## Ca2NF (space group Fd-3m)
GGA-PBEsol results
remark: without LO-TO splitting
ω<sub>max</sub>(Γ): 525 1/cm

## Sc2Co2Si (space group C2/c)
GGA-PBEsol results
remark: without LO-TO splitting
ω<sub>max</sub>(Γ): 399 1/cm

## Cd2Hg2ZnTe5 (space group I-4m2)
GGA-PBEsol results
remark: without LO-TO splitting
ω<sub>max</sub>(Γ): 172 1/cm

## NiSc<sub>3</sub>Zn<sub>2</sub> (space group P4/mmm, tetragonal)
MACE-MPA-0 (machine-learned potential) results
remark: without LO-TO splitting
ω<sub>max</sub>(Γ): 212 1/cm

## Al<sub>5</sub>Co<sub>2</sub>Ni<sub>2</sub>Ru (space group P4mm, tetragonal)
GGA-PBEsol results
remark: without LO-TO splitting
ω<sub>max</sub>(Γ): 407 1/cm

## As<sub>2</sub>SSc<sub>6</sub> (space group C2/m, monoclinic)
GGA-PBEsol results
remark: without LO-TO splitting
ω<sub>max</sub>(Γ): 392 1/cm

## AuIn<sub>2</sub>La<sub>3</sub>MgPt<sub>2</sub> (space group Amm2, orthorhombic)
PET-OMAD-S (machine-learned potential) results
remark: without LO-TO splitting
ω<sub>max</sub>(Γ): 236 1/cm

## Zr2TiNi (space group P4mm)
MACE-MPA-0 (machine-learned potential) results
remark: without LO-TO splitting
ω<sub>max</sub>(Γ): 203 1/cm